{"formula": "Co₀.₅Mn₀.₅Si", "sg": "P2₁3, no. 198", "case": "random solid solution", "xc": "r2SCAN meta-GGA", "average NN distance d(Co–Co) [Å]": 2.73, "mean first-shell distance R for Co–Mn pairs [Å]": 2.76, "mean first-shell distance R for Co–Si pairs [Å]": 2.38, "average NN distance d(Mn–Mn) [Å]": 2.72, "mean first-shell distance R for Mn–Si pairs [Å]": 2.41}
{"formula": "Ag2Ga2Te3Se", "sg": "C2", "case": "(11-1) surface, ending in GaTe over AgTe, from the bulk band edges", "xc": "r²SCAN+rVV10", "CBM depth below vacuum [eV]": 4.5}
{"formula": "HfO₂ (hafnium dioxide)", "sg": "Pca2₁, no. 29", "case": "nearest-neighbor Sr_{Hf}–Sr_{Hf} pair", "xc": "r2SCAN meta-GGA", "binding energy E_b for Sr_{Hf}× + Sr_{Hf}× → (Sr_{Hf}–Sr_{Hf})× (isolated defects minus complex) [eV]": 0.55, "binding energy E_b for Sr_{Hf}′ + Sr_{Hf}× → (Sr_{Hf}–Sr_{Hf})′ (isolated defects minus complex) [eV]": 0.55, "binding energy E_b for Sr_{Hf}′′ + Sr_{Hf}× → (Sr_{Hf}–Sr_{Hf})′′ (isolated defects minus complex) [eV]": 0.50, "binding energy E_b for Sr_{Hf}′′ + Sr_{Hf}′′ → (Sr_{Hf}–Sr_{Hf})′′′′ (isolated defects minus complex) [eV]": -0.55}
{"formula": "ordered Mg₀.₅Zn₀.₅Se", "sg": "R3m, no. 160", "case": "small electron polaron", "xc": "r²SCAN+rVV10", "remark": "no self-trapped carrier was found", "trapping energy [eV]": 0.00}